DFT results

Compound & Symmetry & System & Method & Remark & Result \\
\hline
a-HfO2 & - & reaction Hf-O + H2 → Hf-H + H-O of one molecule with one Hf-O bond, one representative bond, d(Hf–O) = 2.2 Å, forming ∠Hf–O–Hf = 103° and 144°, attacked Hf bound to 8 O, leaving O to 3 Hf & PBE0-D3(BJ) on r2SCAN+rVV10 geometries & not checked against measurements; a learned potential made the glass; the search is unsure in glasses with a metal & energy of the molecule beside the bond before it reacts (relative to the free gas and the empty glass) 0.30 eV \\
a-InGaZnO4 obtained at a quenching rate of 3 K ps⁻¹ & - & H atom (neighbours Ga at 1.58 Å (which has 4 O), Zn at 2.01 Å (4 O); nearest O at 2.41 and 2.49 Å) at interstitial H (charge -1; as H on metal; nearest metals Ga at 1.6 Å, Zn at 2.0 Å, Zn at 2.4 Å, Ga at 3.1 Å and Zn at 3.1 Å) & HSE06 on r2SCAN geometries & such values missed their lab check, which had only other elements; a learned potential made the glass; usually not the lowest form at this charge & quadrupole coupling C_Q of ²H 0.079 MHz; field-gradient asymmetry η 0.12 \\
aniline adsorbed on α-cristobalite SiO2(101) with 4.9 Si-CH3 per nm² & - & 0.61 intact molecules per nm² & HSE06-D3//r2SCAN+rVV10 & not checked against measurements & adsorption energy (negative if bound) -0.55 eV \\
the gas-phase dissociative ionization e⁻ + MoO2Me → MoO2⁺ + CH3 + 2 e⁻ & - & - & CCSD(T)//ωB97X-D3(BJ) & not checked against measurements; some of this molecule's thresholds have a large triples correction & thermochemical threshold energy at 0 K 11.48 eV \\
gas-phase reaction Zr(NMe2)3(OtBu) → Zr(NMe2)3(OH) + Me2C=CH2 & - & - & r2SCAN-D4//PBE0-D3(BJ) & not checked against measurements & reaction enthalpy at 298 K 75.7 kJ/mol \\
Si(110) surface with all other surface sites capped by H & - & reaction GaCl3(g) → GaCl2* + Cl* (dissociative adsorption) at two bonded surface atoms (bare Si and bare Si), slab model with a 1.25 nm² lateral cell & r2SCAN+rVV10 & - & length of the new Ga-Si bond in the product 2.38 Å; length of the new Cl-Si bond in the product 2.09 Å \\
threefold-coordinated Ge atom bonded to three Si atoms near the interface of strain-relaxed Si0.75Ge0.25(001) with SiO2 & - & 0.6 angstroms inside the Si0.75Ge0.25 from interface 2 & HISS & one site in one model; one charge is only metastable; the same calculation in HSE06 failed its lab check on Si and SiC & transition level above valence band of Si0.75Ge0.25 (+1/0) -0.14 eV \\
amorphous Si3N4 surface with 4.3 NH2 nm⁻² and 4.3 NH nm⁻² & - & reaction N-H* + MoO2Cl2 → N-MoO2Cl* + HCl at a full inhibitor layer of 1,2-ethanedithiol (bound by ethanedithiol + NH2* → C2H5S2* + NH3; 3.4 per nm²), 1.16 nm² surface unit cell, gas-phase pressure of 10 Pa & transition-state theory on optB88-vdW//r2SCAN+rVV10 & not checked against measurements; its edge-sharing tetrahedra may be unusually reactive; one patch of a glass that a learned potential made; the reference layer relaxed to a lower form; the slab has a lower form; with estimated vibrations & log10 of the rate constant of the reaction from the adsorbed state in s⁻¹ (400 °C) 3.3 \\
the aqueous cleavage of the In-P bond of In(OH)2(H2O)-PH2 (a cluster model of InP) by HF & - & 3 further explicit waters, etchant at 1 mol/L, a path on which the metal first binds the new group & ωB97M-V/C-PCM//B3LYP-D4 & this method missed its lab check; no saddle was found, so a constrained structure stands in for it; includes the metal's uptake of water; the metal may hold too few waters & Gibbs energy of the second transition state relative to the separated reactants (In-F forms, 25 °C) 39.6 kJ/mol \\
gas-phase reaction cyclo[C(CH2CH3)(SiCl3)CHCHCHCH] → cyclo[C(CHCH3)CHCHCHCH] + SiHCl3 & - & - & r2SCAN-D4//PBE0-D3(BJ) & the same calculation in ωB97M-V missed its lab check on main-group barriers & activation enthalpy at 298 K (one step) 285.1 kJ/mol \\
the reaction Ru(Me-amd)2* → Ru(CH3NC(CH3)NCH2)(Me-amd)* + H* on Ru(0001) & - & Me-amd: N,N'-dimethylacetamidinate & rev-vdW-DF2 & this method missed its lab check & activation barrier from the adsorbed reactant 0.44 eV \\
clean (110) surface of tungsten & - & tetrakis(dimethylamido)hafnium adsorbed on a full inhibitor layer of 1,3-diisopropylimidazol-2-ylidene (bound by IiPr → C9H15N2* + ½ H2; 1.3 per nm²), less one molecule per cell,, 1.48 nm² of surface per supercell & transition-state theory on r2SCAN+rVV10 & not checked against measurements; with estimated vibrations & Arrhenius activation energy of molecular desorption (250 °C) 2.97 eV; log10 of the prefactor of molecular desorption in s⁻¹ (250 °C) 23.7; log10 of the rate constant of molecular desorption in s⁻¹ (150 °C) -11.7; log10 of the rate constant of molecular desorption in s⁻¹ (250 °C) -4.9; log10 of the rate constant of molecular desorption in s⁻¹ (350 °C) -0.3 \\
gas-phase electron-impact dissociative ionization SiHClI2 + e⁻ → Cl⁺ + SiHI2 + 2e⁻ & - & - & PBE0-D3(BJ)//ωB97X-D3(BJ) & not checked against measurements & thermochemical threshold energy at 0 K 17.33 eV \\
gas-phase dissociative ionization e⁻ + TaCl5(PMe3) → TaCl5 + PMe3⁺ + 2 e⁻ & - & - & B2GP-PLYP-D3(BJ)//ωB97X-D3(BJ) & not checked against measurements & thermochemical threshold energy at 0 K 9.28 eV \\
gaseous AsH3 & - & name: arsine & ωB97M-V//ωB97X-D3(BJ) & - & change in the cation's energy on relaxing from the neutral's geometry -0.69 eV \\
a-InZnO (In:Zn = 1:2) & - & O atom (neighbours Zn at 1.92 Å (which has 4 O), In at 2.06 Å (4 O), In at 2.16 Å (6 O), Zn at 2.22 Å (5 O); 2.39 Å from the defect) at interstitial H (charge 0; as H on metal; nearest metals Zn at 1.7 Å, In at 2.0 Å, Zn at 2.3 Å, In at 2.8 Å and In at 2.9 Å) & HSE06 on r2SCAN geometries & a learned potential made the glass; the structure isn't a minimum in HSE06; this form is never the stable one in HSE06 & net s spin on the atom (in its PAW sphere) 0.003 electrons; net p spin on the atom (in its PAW sphere) 0.110 electrons \\
free-standing ML β-ZrNCl containing one O_N point defect & - & - & rev-vdW-DF2 & a shallow level, mostly set by the cell's size; depends on the cell's size; such values missed their lab check & transition level above valence band (+1/0) 1.59 eV; transition level below conduction band (+1/0) 0.33 eV; transition level relative to the vacuum level (+1/0) -5.29 eV \\
hydroxylated (-111) surface of monoclinic ZrO2, with 4.5 bridging OH groups per nm² & - & bis(ethylcyclopentadienyl)ruthenium adsorbed on a full inhibitor layer of trimethoxy(propyl)silane (bound by Si(nPr)(OMe)3 + H* → SiC5H13O2* + CH4O; 2.3 per nm²), 1.33 nm² of surface per supercell & ωB97M-V//r2SCAN+rVV10 & not checked against measurements; includes a rearrangement of the surface & molecular adsorption energy (negative if bound) -0.77 eV \\
4H-carborundum & P63mc & pair made of O in an interstitial position and substitutional P on the Si site, 4H polytype, charge +1, C1 symmetry, atom: the defect's P, with 4 C as neighbours & r2SCAN & the defect has a further local mode, which wasn't calculated & single-atom (Einstein) wavenumber (stiffest axis, with all other atoms held) 565 cm-1; single-atom (Einstein) wavenumber (middle axis, with all other atoms held) 537 cm-1; single-atom (Einstein) wavenumber (softest axis, with all other atoms held) 513 cm-1 \\
Hf in place of one Nb atom 4.6 Å below the Nb(110) surface & - & - & rev-vdW-DF2 & this method missed its lab check on pure metals & substitution energy (Hf taken from solid Hf, Nb returned to solid Nb) 0.22 eV \\
amorphous Al2O3 with 7.2 OH per nm² & - & reaction O-H* + MoO2Cl2 → O-MoO2Cl* + HCl at a full inhibitor layer of aniline (bound by aniline + OH* → C6H6N* + H2O; 4.5 per nm²), less one molecule per cell,, 1.11 nm² cell & HSE06-D3(BJ)//r2SCAN+rVV10 & not checked against measurements; a structure isn't fully relaxed; one patch of a glass that a learned potential made; the slab has a lower form & reaction energy (from the separated reactants to the separated products) 0.20 eV \\
a C dangling bond (backed by three Si) near the interface of SiO2 on the polar faces of 4H-SiC & - & 0.8 Å into the 4H-SiC from interface 2, the C face, (000-1), of 4H-SiC against SiO2, total charge 0, reaction: among the atoms of C• + HCl, a step that breaks Cl-H and forms Si-Cl and O-H & r2SCAN & one path at one site in one model; a more direct path may be much lower; not checked against measurements & energy of the transition state relative to the neutral dangling bond alone and HCl in the gas 1.75 eV \\
pristine rhodium (111) substrate & - & C atom (bonded to 2 O and C) of intact adsorbed EtCOOH, adsorbate coverage of 1.01 per nm² & r2SCAN ΔSCF on r2SCAN+rVV10 geometries & its lab check passed, but had no case like this & core-level C 1s binding energy (from the Fermi level, calibrated to one measured line) 287.62 eV \\
clean (110) surface of molybdenum & - & reaction SiMe3(NMe2) → C5H14NSi* + H* (by C-H scission; SiMe3(NMe2) = (dimethylamino)trimethylsilane), 1.12 nm² of surface per supercell & rev-vdW-DF2//r2SCAN+rVV10 & not checked against measurements & reaction energy (from the separated reactants to the adsorbed products, with the surface annealed) -2.03 eV \\
In-Ga-Zn oxide (amorphous, 2:1:1 metal atomic ratio) & - & Zn atom (bonded to 5 O at 1.98 to 2.26 Å), pristine, quenched model 4 & LAK on r2SCAN geometries & such values missed their lab check; a learned potential made the glass & quadrupole coupling C_Q of ⁶⁷Zn -14.0 MHz \\
Al substituting for Co at the Σ11 (113)[1-10] symmetric tilt grain boundary in fluorite CoSi2 & - & with 1.07 solute atoms per square nanometre & LAK + Landauer transport & the same calculation in r2SCAN missed its lab check on pure metals' clean boundaries; may not be converged & specific resistance added to the clean boundary's 0.41 fΩ m²; specific resistance 2.47 fΩ m²; mean electron reflection probability 66.2 %; Landauer conductance per area 0.2681 ×10¹⁵ S/m² \\
hydrogenated amorphous silicon nitride (SiN:H) with 20% H (modelled as Si44N62H26) & - & one H2 molecule, at one cell's lowest site, centred 2.02 Å from the nearest atom of the undisturbed glass, closest contact H to H 2.01 Å & rev-vdW-DF2 on r2SCAN+rVV10 geometries & not checked against measurements; the glass is a bond-switching model & solution energy (from the free gas, negative if bound) -0.01 eV \\
amorphous MoO3 with 4.1 OH per nm² (a model of molybdenum's native oxide) & - & inhibitor layer of butylphosphonic acid (bound by BuPO3H2 + OH* → PC4H10O3* + H2O), 1.46 nm² cell & optB88-vdW//r2SCAN+rVV10 & r2SCAN+rVV10 missed its lab check on layers' densities and losses; one patch of a glass that a learned potential made; sensitive to the site; some protons have moved & saturation coverage (until sites run out or further molecules gain over 0.5 eV less than the first) 3.4 molecules per nm² \\
deposition of MoSi2(s) from MoF5(g) and 13/2 SiHCl3(g), releasing 13/4 SiCl4(g), 5/4 SiF4(g) and 13/2 HCl(g) & - & - & r2SCAN+rVV10//rev-vdW-DF2 & this method missed its lab check, putting depositions too far uphill & electronic reaction energy -2.22 eV; reaction free energy with each gas at 1 bar (200 °C) -3.80 eV; reaction free energy with each gas at 1 bar (300 °C) -4.11 eV; reaction free energy with each gas at 1 bar (400 °C) -4.42 eV \\
polar orthorhombic (Pca21) HfO2 with Si on 6.25% of the cation sites, with the dopants filling adjacent cation planes in turn, normal to the polar phase's c axis & - & stress-free, Hf30Si2O64 cell, lowest unconstrained path found for polarization reversal in 32 formula units & LDA & not checked against measurements & switching barrier 11.5 meV per formula unit \\
adsorbate-free Ge(001)-(2×1) & - & reaction AsH3(g) → AsH2* + H* (dissociative adsorption) at neighbouring atoms of two dimers in one row (bare Ge and bare Ge), slab model with a 2.56 nm² lateral cell & r2SCAN+rVV10 & - & length of the new As-Ge bond in the product 2.45 Å; length of the new H-Ge bond in the product 1.54 Å \\
a single Mo adatom on bare TiN(111), ending in Ti & - & - & RPBE & the same calculation in r2SCAN+rVV10 missed its lab check on barriers; the search for paths was incomplete; a saddle lies slightly off the traced path; the program warned about an electronic state; the slab's magnetism may be an artefact & hopping diffusion barrier in the easiest direction 0.202 eV \\